Relaxed structures from a DFT study of these cases:
- Sn on Ga's site with added H near the interface of amorphous HfO2 on amorphous InGaZnO4
- Sn on Ga's site near the interface of amorphous HfO2 on amorphous InGaZnO4

They can include metastable forms and reference structures, such as a clean host or a free molecule. Learned potentials proposed many of the starting structures, and made any amorphous part.

A periodic cell (Ga19HHf40In20O160SnZn20), relaxed in r2SCAN:
261
Lattice="11 0 0 0 11 0 0 0 26.3517" pbc="T T T"
O 7.897 1.02 0.037
O 6.072 8.383 0.082
In 1.737 9.314 0.225
O 4.383 5.704 0.44
O 5.193 0.077 0.459
Ga 0.878 4.341 0.722
O 3.445 8.26 0.672
In 9.529 2.163 0.887
O 10.382 5.595 0.879
Zn 5.236 2.016 0.998
O 0.221 7.963 1.112
O 7.628 9.764 1.523
Zn 6.99 7.492 1.58
O 7.187 5.418 1.688
In 4.846 9.56 1.813
In 9.703 9.575 1.842
O 0.752 10.293 1.833
In 1.886 1.036 1.915
Zn 7.272 0.588 2.04
O 0.778 2.848 1.993
O 1.847 5.373 1.982
O 3.67 2.135 2.198
Ga 9 5.505 2.227
In 3.644 6.593 2.218
O 6.663 2.424 2.309
O 8.8 7.454 2.281
Ga 0.653 6.771 2.467
O 9.274 0.834 2.614
O 9.236 3.654 2.64
O 5.373 7.744 2.77
O 3.204 10.426 2.831
Zn 2.94 3.761 2.873
Zn 6.196 4.193 2.897
O 1.983 7.825 3.133
O 4.505 4.86 3.438
O 5.844 10.865 3.363
O 10.461 5.928 3.633
Ga 1.609 9.61 3.574
Zn 4.217 0.913 3.722
Zn 8.143 2.436 3.833
In 0.104 3.846 3.797
O 10.347 9.289 3.908
O 1.234 0.601 4.089
O 7.675 5.989 4.508
In 9.129 7.606 4.493
In 10.193 0.377 4.573
O 1.999 3.989 4.568
In 5.799 7.194 4.742
Ga 6.841 10.386 4.802
O 3.679 6.806 4.913
O 6.74 3.269 4.978
O 7.304 8.661 4.96
O 8.16 0.695 5.182
O 10.189 2.607 5.172
O 3.715 1.712 5.391
O 2.058 9.412 5.444
In 3.664 4.788 5.519
Ga 7.258 4.795 5.848
In 2.009 0.605 6.104
Zn 5.405 2.162 6.051
Ga 3 7.976 6.109
O 5.95 0.1 6.262
O 5.643 5.597 6.279
O 9.93 7.504 6.444
O 10.952 10.747 6.468
O 4.759 8.464 6.668
Zn 0.402 8.796 6.709
Ga 10.614 3.009 6.923
Ga 7.716 0.97 7.05
O 0.093 4.73 7.307
O 8.339 4.845 7.338
O 1.826 7.378 7.376
Ga 4.877 10.141 7.422
O 3.303 4.418 7.529
Ga 9.767 6.038 7.495
O 0.975 1.894 7.623
O 6.455 2.244 7.669
Zn 5.581 6.954 7.684
O 3.146 10.718 7.731
O 9.171 2.148 7.758
Zn 1.755 5.536 8.02
O 8.457 10.554 7.959
In 10.366 0.352 8.431
O 7.201 7.237 8.653
O 0.625 9.523 8.756
In 7.767 3.457 8.905
O 5.787 10.416 8.954
O 4.479 6.433 9.148
Zn 2 2.252 9.174
Ga 4.199 4.5 9.226
O 10.25 6.538 9.239
In 7.544 9.18 9.183
Ga 2.396 9.987 9.285
Zn 5.439 1.335 9.422
O 3.905 2.636 9.556
Ga 10.876 8.216 9.835
O 6.082 4.508 9.957
O 2.424 5.294 10.03
O 3.639 8.913 10.108
O 2.026 0.422 10.323
O 7.058 2.01 10.289
O 9.946 0.905 10.386
Ga 3.168 7.074 10.403
O 9.293 8.934 10.418
In 6.338 6.613 10.545
O 8.983 3.947 10.589
Ga 9.647 5.655 10.766
O 1.332 7.724 10.852
O 1.328 2.719 10.963
O 6.535 8.762 11.036
O 4.968 0.583 11.255
Ga 4.955 9.743 11.256
In 8.16 0.69 11.374
Zn 0.484 0.563 11.527
In 3.343 1.798 11.588
Ga 1.74 4.378 11.602
O 8.229 6.45 11.609
Zn 6.748 3.425 11.689
O 4.509 6.719 11.753
O 0.037 5.158 11.881
O 3.516 3.911 12.151
In 9.866 3.222 12.444
H 2.41 9.621 12.372
In 8.783 8.531 12.458
O 10.767 9.879 12.503
Sn 1.24 8.459 12.835
O 7.913 2.22 12.895
Ga 4.432 5.294 12.878
O 4.617 9.471 13.049
O 7.883 10.535 13.022
O 6.196 4.62 13.116
O 10.801 1.543 13.183
O 10.557 7.419 13.326
O 2.691 1.003 13.395
O 2.164 6.681 13.458
O 1.232 3.885 13.61
Zn 7.851 5.836 13.666
O 7.569 7.715 13.895
Zn 5.927 8.498 13.912
O 9.466 4.608 13.978
Zn 10.19 10.8 14.027
Hf 0.337 5.693 14.141
Zn 3.42 10.34 14.23
Hf 1.439 2.101 14.492
Hf 7.345 0.985 14.616
O 4.331 5.565 14.727
O 1.901 8.84 14.855
O 5.617 2.273 15.065
Hf 3.113 7.181 15.345
Hf 5.724 4.26 15.374
O 8.861 10.891 15.414
O 0.588 0.281 15.514
O 4.838 8.251 15.54
O 7.409 5.195 15.612
O 8.4 2.38 15.709
O 1.735 5.689 15.845
O 6.031 10.843 15.756
O 2.857 2.626 15.886
O 0.066 2.777 15.94
O 10.28 5.999 15.903
O 3.254 10.801 16.112
Hf 9.222 4.281 16.164
Hf 9.925 1.17 16.577
Hf 4.509 1.274 16.552
Hf 1.307 9.739 16.731
O 7.564 7.842 16.938
Hf 6.024 9.132 17.041
O 10.832 8.248 17.14
O 2.455 7.847 17.212
O 5.438 4.34 17.324
Hf 0.645 6.408 17.448
Hf 1.763 3.328 17.519
O 10.907 4.331 17.677
O 10.344 10.587 17.804
O 8.339 4.616 17.947
O 5.877 1.525 18.038
O 5.193 7.516 18.086
Hf 9.039 8.688 18.136
Hf 6.795 6.113 18.151
O 9.29 1.938 18.331
O 3.475 2.29 18.299
O 7.577 10.106 18.325
O 2.148 10.255 18.417
O 2.135 5.128 18.578
O 4.929 10.061 18.569
O 1 1.938 18.68
Hf 3.54 8.52 19.051
Hf 5.242 3.26 19.159
Hf 9.822 3.734 19.295
O 10.608 6.165 19.326
O 8.16 7.165 19.262
Hf 6.298 0.281 19.721
Hf 9.833 0.392 19.675
Hf 2.591 0.829 19.714
O 5.853 5.298 19.716
O 1.679 7.768 19.733
O 10.007 9.085 19.932
O 6.848 2.518 20.19
O 4.577 1.282 20.4
Hf 1.393 5.762 20.38
O 8.644 4.739 20.532
O 8.149 0.071 20.731
O 0.596 0.19 20.678
O 0.408 4.044 20.726
O 4.266 7.613 20.711
O 3 9.929 20.654
O 9.737 2.165 20.783
O 4.175 3.841 20.794
Hf 9.275 6.623 20.947
Hf 0.824 9.118 21.067
O 2.294 2.03 21.383
O 6.009 9.949 21.461
Hf 4.68 5.726 21.591
Hf 7.53 3.561 21.766
O 0.161 7.036 21.767
Hf 0.41 2.263 21.898
O 7.95 7.817 21.866
O 2.55 5.921 21.997
Hf 4.139 2.341 22.328
O 6.518 5.223 22.291
Hf 4.204 9.224 22.281
Hf 7.924 9.773 22.342
O 10.108 9.572 22.544
O 2.103 8.676 22.628
O 4.031 0.229 22.849
O 6.171 2.42 22.888
O 8.954 5.607 22.864
O 5.113 7.392 23.122
O 4.167 4.291 23.215
O 8.722 2.899 23.268
O 0.63 0.824 23.461
O 0.42 3.413 23.542
Hf 1.537 6.951 23.462
Hf 7.253 6.732 23.577
O 8.526 0.134 23.951
O 7.293 8.777 24.085
O 3.274 2.13 24.305
Hf 9.695 4.414 24.371
Hf 10.399 10.427 24.361
O 3.969 9.265 24.526
O 6.128 0.298 24.561
Hf 7.325 1.974 24.577
O 0.093 6.019 24.606
O 2.955 6.322 24.707
Hf 4.13 0.243 24.874
O 5.902 5.823 24.894
O 0.61 8.629 24.879
Hf 1.212 2.057 25.02
Hf 4.006 4.335 25.181
O 8.492 6.344 25.26
Hf 4.581 7.399 25.327
O 8.249 3.582 25.637
O 5.576 3.054 25.733
Hf 7.268 10.007 25.774
O 10.791 0.801 25.916
O 10.752 3.333 25.936
Hf 10.155 7.279 25.868
O 9.302 9.259 25.89
O 2.267 3.684 26.022
O 2.384 0.389 26.113
Zn 6.842 4.796 26.253

A periodic cell (Ga19HHf40In20O160SnZn20, charge +2), relaxed in r2SCAN:
261
Lattice="11 0 0 0 11 0 0 0 26.3517" pbc="T T T"
O 7.873 1.04 0.065
O 6.049 8.396 0.102
In 1.722 9.31 0.236
O 4.392 5.696 0.429
O 5.181 0.081 0.466
Ga 0.87 4.334 0.712
O 3.438 8.263 0.658
In 9.533 2.158 0.889
O 10.375 5.588 0.873
Zn 5.225 2.019 0.986
O 0.21 7.952 1.122
O 7.626 9.768 1.534
Zn 6.973 7.499 1.584
O 7.181 5.431 1.663
In 4.837 9.561 1.821
In 1.882 1.036 1.902
In 9.693 9.547 1.853
O 0.74 10.288 1.851
O 0.746 2.834 1.979
O 1.84 5.357 1.99
Zn 7.257 0.589 2.067
O 3.653 2.155 2.194
Ga 8.994 5.503 2.216
In 3.629 6.597 2.174
O 8.778 7.445 2.301
O 6.593 2.414 2.374
Ga 0.653 6.766 2.48
O 9.236 0.867 2.648
O 9.214 3.659 2.631
Zn 6.163 4.219 2.818
O 5.347 7.733 2.775
O 3.201 10.443 2.839
Zn 2.943 3.777 2.891
O 1.996 7.816 3.133
O 5.844 10.845 3.404
O 4.515 4.885 3.47
O 10.454 5.923 3.637
Ga 1.618 9.604 3.57
Zn 4.244 0.947 3.7
Zn 8.121 2.455 3.826
In 0.093 3.839 3.776
O 10.315 9.278 3.923
O 1.214 0.602 4.086
O 7.654 5.949 4.526
In 9.096 7.589 4.498
In 10.17 0.372 4.562
O 1.985 3.978 4.588
In 5.771 7.122 4.722
Ga 6.817 10.341 4.85
O 3.662 6.786 4.992
O 7.255 8.607 5.004
O 6.802 3.207 5.092
O 8.157 0.625 5.239
O 10.188 2.623 5.179
O 3.735 1.738 5.386
In 3.651 4.76 5.547
O 2.031 9.398 5.451
Ga 7.262 4.779 5.891
In 2.006 0.629 6.054
Zn 5.422 2.146 6.071
Ga 2.988 7.987 6.151
O 5.957 0.067 6.346
O 5.636 5.566 6.34
O 9.916 7.502 6.451
O 10.933 10.739 6.466
Zn 0.373 8.794 6.684
O 4.731 8.465 6.75
Ga 10.622 3.039 6.915
Ga 7.702 0.964 7.064
O 0.063 4.747 7.418
O 8.31 4.907 7.419
Ga 9.758 6.08 7.549
O 1.817 7.422 7.45
Ga 4.845 10.137 7.479
O 0.981 1.91 7.599
O 3.262 4.408 7.582
O 6.437 2.221 7.739
O 9.164 2.166 7.737
Zn 5.604 6.974 7.694
O 3.116 10.755 7.683
Zn 1.742 5.569 8.03
O 8.383 10.601 8.12
In 10.348 0.379 8.375
O 7.177 7.319 8.748
O 0.537 9.549 8.809
In 7.802 3.438 8.92
Zn 2.099 2.271 9.076
O 5.66 10.405 9.103
Ga 4.232 4.5 9.217
O 4.531 6.401 9.205
Ga 2.314 9.996 9.186
O 10.222 6.656 9.303
Zn 5.5 1.366 9.438
In 7.498 9.229 9.355
O 3.972 2.649 9.573
O 3.587 8.864 9.882
O 6.099 4.465 10.001
Ga 10.84 8.306 9.984
O 2.422 5.338 10.104
O 2.195 0.452 10.267
O 10.014 0.954 10.326
O 7.118 1.97 10.322
Ga 3.17 7.081 10.379
O 8.991 3.969 10.619
In 6.338 6.554 10.555
O 9.271 9.034 10.648
Ga 9.625 5.688 10.769
O 1.399 2.741 10.909
O 1.391 7.866 10.944
Ga 4.751 9.83 11.035
O 6.323 8.776 11.195
O 5.033 0.598 11.441
In 8.286 0.672 11.36
Zn 0.583 0.863 11.376
In 3.405 1.839 11.552
Ga 1.686 4.401 11.638
O 8.198 6.459 11.633
Zn 6.719 3.361 11.706
O 4.53 6.709 11.846
O 0.011 5.264 11.905
O 3.454 3.87 12.237
In 9.772 3.307 12.524
In 8.627 8.422 12.608
O 0.665 10.261 12.633
O 3.711 9.274 12.651
O 7.902 2.173 12.905
Ga 4.402 5.227 12.93
Sn 1.484 8.486 12.888
O 8.298 10.509 13.028
H 1.968 0.217 13.064
O 6.166 4.564 13.129
O 10.799 1.653 13.151
Zn 5.385 8.13 13.215
O 10.585 7.659 13.327
O 2.611 0.93 13.36
O 2.177 6.673 13.506
O 1.156 3.988 13.614
Zn 7.701 5.844 13.738
O 7.137 7.675 13.802
Zn 10.276 10.823 13.891
O 9.382 4.723 13.995
Hf 0.26 5.816 14.146
Zn 3.655 10.121 14.407
Hf 1.384 2.22 14.533
Hf 7.429 1.019 14.65
O 4.319 5.551 14.767
O 1.919 8.823 14.886
O 5.657 2.274 15.027
O 4.694 8.399 15.114
Hf 5.72 4.242 15.399
O 8.975 10.939 15.403
O 0.67 0.368 15.515
Hf 3.095 7.116 15.457
O 8.407 2.426 15.725
O 7.352 5.277 15.701
O 6.067 10.846 15.65
O 2.866 2.681 15.831
O 0.042 2.847 15.896
O 1.658 5.687 15.858
O 10.218 6.085 15.901
O 3.377 10.811 16.134
Hf 9.213 4.327 16.203
Hf 4.54 1.357 16.545
Hf 9.992 1.192 16.598
Hf 5.856 9.048 16.729
Hf 1.269 9.787 16.762
O 7.532 8.087 16.911
O 2.39 7.884 17.221
O 10.799 8.298 17.153
O 5.363 4.169 17.295
Hf 1.797 3.416 17.52
Hf 0.591 6.455 17.489
O 10.891 4.375 17.64
O 5.026 7.34 17.625
O 10.503 10.648 17.826
O 8.314 4.652 17.946
O 5.852 1.435 18.038
Hf 6.771 6.119 18.105
Hf 9.034 8.781 18.16
O 9.324 2.01 18.313
O 3.472 2.305 18.266
O 2.249 10.3 18.365
O 5.167 9.831 18.518
O 2.117 5.189 18.574
O 7.977 10.444 18.553
O 1.023 2.036 18.653
Hf 3.525 8.527 19.023
Hf 5.238 3.213 19.173
O 8.095 7.204 19.189
Hf 9.848 3.796 19.316
O 10.572 6.149 19.318
O 5.825 5.298 19.62
Hf 9.664 0.444 19.666
Hf 2.559 0.868 19.701
O 1.637 7.802 19.709
Hf 6.317 0.231 19.765
O 9.965 8.984 19.977
O 6.856 2.496 20.168
O 4.562 1.272 20.362
Hf 1.38 5.804 20.409
O 8.615 4.777 20.512
O 0.52 0.194 20.611
O 4.276 7.571 20.596
O 3.024 9.936 20.602
O 0.425 4.058 20.722
O 9.689 2.226 20.777
O 4.176 3.832 20.787
O 8.106 0.175 20.936
Hf 9.244 6.673 20.922
Hf 0.764 9.147 21.068
O 2.274 2.018 21.39
O 5.988 9.913 21.438
Hf 4.674 5.721 21.579
Hf 7.559 3.528 21.749
O 0.146 7.025 21.761
Hf 0.384 2.254 21.892
O 7.91 7.824 21.857
O 2.556 5.952 21.998
O 6.515 5.201 22.245
Hf 4.134 2.339 22.331
Hf 4.18 9.232 22.258
Hf 7.902 9.772 22.404
O 2.08 8.696 22.594
O 10.082 9.555 22.565
O 4.032 0.223 22.835
O 8.948 5.611 22.844
O 6.168 2.422 22.875
O 5.081 7.379 23.064
O 4.151 4.289 23.204
O 8.722 2.88 23.277
O 0.605 0.818 23.449
O 0.418 3.408 23.526
Hf 7.245 6.71 23.549
Hf 1.529 6.976 23.473
O 8.514 0.101 24.018
O 7.248 8.747 24.112
O 3.267 2.117 24.297
Hf 9.689 4.415 24.36
Hf 10.398 10.418 24.383
O 3.965 9.259 24.496
O 6.119 0.297 24.563
Hf 7.306 1.986 24.589
O 0.09 6.019 24.595
O 2.948 6.337 24.709
Hf 4.122 0.234 24.87
O 5.886 5.831 24.863
O 0.611 8.62 24.882
Hf 1.204 2.056 25.006
Hf 3.998 4.339 25.174
O 8.487 6.329 25.245
Hf 4.584 7.415 25.303
O 8.24 3.592 25.629
O 5.569 3.056 25.722
Hf 7.266 10.013 25.789
O 10.793 0.796 25.923
O 10.744 3.33 25.919
Hf 10.148 7.264 25.866
O 9.298 9.241 25.905
O 2.26 3.681 26.012
O 2.378 0.377 26.11
Zn 6.852 4.829 26.218

A periodic cell (Ga19HHf40In20O160SnZn20, charge +2), relaxed in r2SCAN:
261
Lattice="11 0 0 0 11 0 0 0 26.3517" pbc="T T T"
O 7.944 1.066 0.07
O 6.088 8.406 0.109
In 1.75 9.301 0.279
O 4.443 5.722 0.442
O 5.221 0.113 0.519
Ga 0.839 4.338 0.736
O 3.479 8.265 0.688
O 10.338 5.566 0.843
Zn 5.258 2.061 1.045
In 9.602 2.114 0.963
O 0.224 7.934 1.139
O 7.648 9.783 1.526
Zn 6.992 7.485 1.587
O 7.199 5.419 1.652
In 1.901 1.035 1.941
In 9.71 9.541 1.878
In 4.877 9.568 1.854
O 0.764 10.276 1.876
O 0.734 2.827 1.997
O 1.845 5.369 1.984
Zn 7.284 0.595 2.076
O 3.663 2.163 2.219
Ga 9.004 5.49 2.224
In 3.66 6.596 2.21
O 8.793 7.441 2.298
O 6.628 2.406 2.424
Ga 0.683 6.779 2.512
O 9.275 0.81 2.663
O 9.221 3.644 2.67
O 5.386 7.733 2.783
Zn 2.953 3.786 2.898
Zn 6.218 4.224 2.873
O 3.229 10.444 2.855
O 2.029 7.825 3.145
O 5.868 10.843 3.42
O 4.535 4.88 3.461
O 10.47 5.918 3.63
Ga 1.647 9.611 3.594
Zn 4.273 0.951 3.723
In 0.105 3.839 3.813
Zn 8.134 2.447 3.901
O 10.345 9.258 3.936
O 1.235 0.604 4.099
O 7.681 5.941 4.523
In 9.12 7.581 4.508
In 10.186 0.356 4.579
O 2.003 4.013 4.587
In 5.812 7.146 4.74
Ga 6.832 10.352 4.878
O 3.706 6.8 4.969
O 7.294 8.622 5.007
O 6.779 3.238 5.107
O 8.16 0.655 5.244
O 10.2 2.6 5.191
O 3.744 1.753 5.389
In 3.692 4.773 5.541
O 2.072 9.405 5.462
Ga 7.282 4.792 5.915
In 2.031 0.632 6.072
Zn 5.408 2.167 6.122
Ga 3.031 7.987 6.147
O 5.668 5.607 6.341
O 5.959 0.075 6.363
O 9.945 7.476 6.447
O 10.957 10.711 6.445
Zn 0.413 8.759 6.682
O 4.76 8.486 6.756
Ga 10.636 3 6.939
Ga 7.685 0.961 7.09
O 0.1 4.716 7.367
O 8.332 4.893 7.436
O 1.849 7.373 7.403
Ga 9.799 6.044 7.535
Ga 4.86 10.15 7.522
O 1.002 1.883 7.619
O 3.326 4.363 7.558
O 9.163 2.143 7.741
Zn 5.638 7.002 7.707
O 3.134 10.779 7.706
O 6.432 2.226 7.769
Zn 1.782 5.523 7.995
O 8.372 10.552 8.071
In 10.339 0.318 8.333
O 7.185 7.344 8.782
O 0.566 9.506 8.757
In 7.811 3.413 8.95
Zn 2.129 2.222 9.119
O 5.675 10.447 9.144
Ga 4.257 4.481 9.218
O 4.562 6.38 9.188
Ga 2.315 9.999 9.199
O 10.28 6.591 9.283
In 7.513 9.249 9.406
Zn 5.465 1.392 9.541
O 3.962 2.667 9.68
O 3.631 8.87 9.815
Ga 10.883 8.255 9.938
O 6.121 4.45 10.015
O 2.436 5.357 10.014
O 2.196 0.444 10.294
O 10.027 0.856 10.263
Ga 3.212 7.091 10.345
O 7.119 1.958 10.361
O 9.045 3.916 10.605
In 6.334 6.541 10.567
O 9.319 8.953 10.603
Ga 9.631 5.645 10.739
O 1.383 2.778 10.908
O 1.446 7.889 10.885
Ga 4.726 9.86 11.022
O 6.298 8.805 11.228
Zn 0.586 0.916 11.321
In 8.356 0.714 11.397
O 4.976 0.616 11.52
Ga 1.705 4.48 11.534
O 8.204 6.42 11.594
In 3.34 1.863 11.747
Zn 6.642 3.388 11.743
O 4.563 6.727 11.829
O 0.019 5.228 11.89
O 3.351 3.944 12.309
In 9.813 3.333 12.557
In 8.716 8.329 12.57
O 3.63 9.274 12.592
O 0.726 10.166 12.682
O 7.845 2.176 12.906
Sn 1.651 8.354 12.873
O 8.405 10.392 12.945
O 10.655 1.516 12.983
H 1.429 10.802 13.024
Ga 4.139 5.392 13.069
O 6.044 4.575 13.191
O 2.24 6.401 13.168
Zn 5.45 8.19 13.164
O 10.693 7.633 13.277
O 2.455 0.976 13.447
Zn 7.576 5.832 13.739
O 0.875 3.852 13.766
O 7.198 7.681 13.798
O 9.243 4.775 13.937
Zn 10.085 10.808 13.887
Hf 0.325 5.801 14.102
Zn 3.506 10.257 14.326
Hf 7.078 1.206 14.587
Hf 1.136 2.043 14.578
O 5.213 2.19 14.739
O 4.389 5.604 14.906
O 2.03 8.702 14.872
O 4.751 8.562 14.984
O 8.522 0.096 15.416
O 0.351 0.179 15.446
Hf 5.75 4.079 15.352
O 10.309 2.536 15.585
O 7.58 2.815 15.638
O 1.713 5.949 15.697
Hf 3.369 7.22 15.745
O 5.822 10.949 15.702
O 10.211 6.007 15.828
O 7.232 5.38 15.895
O 2.423 2.523 16.006
Hf 9.208 4.218 16.027
O 3.145 10.83 16.135
Hf 4.404 1.393 16.542
Hf 9.712 0.958 16.684
Hf 5.838 9.145 16.71
Hf 1.311 9.797 16.783
O 4.771 3.56 16.987
O 7.494 8.14 17.023
O 10.715 8.28 17.105
Hf 0.571 6.41 17.345
O 4.675 7.546 17.339
O 2.226 7.935 17.333
O 0.139 4.209 17.371
Hf 2.031 3.438 17.761
O 8.694 4.71 17.882
Hf 7.258 6.094 17.887
O 10.65 10.669 17.889
O 5.826 1.346 18.032
Hf 9.116 8.846 18.215
O 9.364 2.045 18.315
O 3.433 2.057 18.418
O 2.271 10.312 18.441
O 8.127 10.607 18.445
O 2.218 5.32 18.51
O 5.254 9.742 18.593
O 6.029 5.024 18.876
O 1.005 2.288 19.003
Hf 3.478 8.496 19.012
Hf 5.315 3.139 19.082
Hf 10.176 3.772 19.234
O 8.35 7.206 19.199
O 10.739 6.056 19.264
Hf 9.751 0.489 19.744
Hf 6.353 0.228 19.769
Hf 2.622 0.793 19.848
O 1.561 7.974 19.793
O 9.975 9.21 20.011
O 6.919 2.462 20.147
O 3.93 6.977 20.261
O 8.758 4.681 20.39
Hf 1.592 5.991 20.366
O 4.658 1.226 20.469
O 0.631 0.228 20.702
O 4.363 3.865 20.747
O 3.224 9.881 20.656
O 9.797 2.274 20.795
O 0.565 4.209 20.812
O 8.144 0.165 20.94
Hf 9.364 6.523 20.919
Hf 0.723 9.197 21.19
O 2.398 2.054 21.491
O 6.043 9.846 21.462
Hf 7.688 3.529 21.687
Hf 4.565 5.686 21.758
O 0.171 7.07 21.768
Hf 0.499 2.396 21.896
O 8.072 7.774 21.851
O 6.543 5.242 22.056
O 2.483 5.86 22.157
Hf 4.249 2.354 22.358
Hf 4.227 9.358 22.388
Hf 7.966 9.722 22.39
O 2.138 8.718 22.646
O 10.136 9.548 22.619
O 8.938 5.477 22.784
O 4.112 0.284 22.924
O 6.273 2.48 22.889
O 5.045 7.418 22.96
O 8.838 2.83 23.248
O 4.173 4.268 23.252
O 0.629 0.857 23.478
Hf 7.274 6.687 23.48
Hf 1.532 6.995 23.523
O 0.498 3.45 23.586
O 8.542 0.079 24.02
O 7.225 8.736 24.072
O 3.319 2.146 24.368
Hf 9.713 4.402 24.369
Hf 10.44 10.445 24.426
O 6.161 0.34 24.61
Hf 7.419 1.975 24.555
O 0.087 6.034 24.603
O 4.025 9.314 24.569
O 5.889 5.87 24.804
O 2.969 6.376 24.757
O 0.631 8.641 24.925
Hf 4.172 0.302 24.983
Hf 1.234 2.057 25.032
Hf 3.979 4.348 25.237
O 8.508 6.363 25.153
Hf 4.615 7.441 25.335
O 8.197 3.647 25.537
O 5.546 3.117 25.801
Hf 7.302 10.018 25.785
O 10.723 3.297 25.941
Hf 10.144 7.27 25.878
O 9.307 9.241 25.903
O 10.848 0.772 25.968
O 2.247 3.707 26.054
O 2.413 0.383 26.166
Zn 6.8 4.825 26.211
